Computed values

| compound | space group | case | experiment | functional | result |
|---|---|---|---|---|---|
| FePS | Fdd2 | - | FePS (arsenopyrite type, P21/c): band gap = 0.25 eV (ceramic, thermal gap, from data above 500 K, resistivity versus temperature) | HSE06 | theoretical band gap 1.80 eV |
| sodium beryllate (Na2BeO2) | Ibam | - | - | mBJ | theoretical band gap in mBJ 7.05 eV |
| BeTe2 | P-421m | - | - | rVV10 | theoretical excess of a free layer's least direct gap over its band gap 0.13 eV; depth of a free layer's highest filled level below the vacuum's 5.69 eV; step in the vacuum level across a free layer 0.00 eV; theoretical excess of a free layer's band gap over the crystal's 0.78 eV; net moment of a free layer 0 μB per nm² |
| ScPd2Au7 | Cmmm | - | - | r2SCAN | net moment 0.00 μB/atom |
| rucklidgeite (PbBi2Te4) | R-3m | - | - | rev-vdW-DF2 | volume 34.5 Å³/atom |
| BaNiO2 | Fdd2 | - | - | r2SCAN+U | density 6.15 g/cm³; energy above competing phases 140 meV/atom |
| RbNaZrF6 | Cmcm | - | - | r2SCAN | density 3.42 g/cm³; energy above competing phases 43 meV/atom; cohesive energy 5.04 eV/atom |
| WMoB | Cmcm | - | - | r2SCAN | net moment 0.00 μB/atom |
| Cs2Cr2Cl5F | Cc | - | - | r2SCAN+U+rVV10 | density 3.70 g/cm³; energy above competing phases 24 meV/atom |
| Mo3O3Cl11 | Cm | - | - | r2SCAN | density 2.60 g/cm³; energy above competing phases 15 meV/atom; cohesive energy 3.61 eV/atom; states at Fermi level 0.50 per eV per atom |
| TlPuO3 | P4/mbm | - | - | r2SCAN | volume 16.2 Å³/atom |
| KPo | P63/mmc | - | - | r2SCAN+rVV10 | energy of formation -0.85 eV/atom |
| Sr2VI6 | R-3 | - | - | PBE | largest atomic moment 2.65 μB; magnetisation 0.08 T; lead of parallel spins over the best other order 0.0 meV per magnetic atom |
| LiLaSn2 | Cmcm | - | - | r2SCAN | energy of formation -0.71 eV/atom |
| Ga3O3N | R-3m | - | - | r2SCANh | volume 10.1 Å³/atom |
| strontium bromide iodide (SrIBr) | Pnma | - | - | r2SCAN+rVV10 | density 4.93 g/cm³; energy above competing phases -16 meV/atom; cohesive energy 3.84 eV/atom |
| alpha-SrCr2O4 | - | - | - | r2SCAN | largest atomic moment 2.38 μB; magnetisation 0.00 T; lead of parallel spins over the best other order -45 meV per magnetic atom |
| potassium hydride (KH) | Fm-3m | - | density = 1.43 g/cm³ (B1), cohesive energy = 88 kcal/mol | r2SCAN | density 1.47 g/cm³; energy above competing phases -85 meV/atom; cohesive energy 1.88 eV/atom |
| LuCr2Si2 | I4/mmm | - | - | r2SCAN | volume 16.2 Å³/atom |
| Ti3Fe3CoAl | R3m | - | - | r2SCAN | net moment 0.00 μB/atom |
| Cs2MgBr4 | I4/mmm | - | - | HSE06 | theoretical least direct gap 5.23 eV |
| NiMnI2 | R3m | - | - | HSE06 | theoretical least direct gap 2.03 eV |
| cesium hexachlorotungstate(IV) (Cs2WCl6) | I4/mmm | element: W | - | PBEsol+U+V (U and V by linear response) | largest moment of an atom by PBEsol+U+V 1.17 μB |
| Tl3AsS3 | R3m | - | - | r2SCAN+rVV10 | bulk modulus 26 GPa; shear modulus 10 GPa; Young's modulus 26 GPa |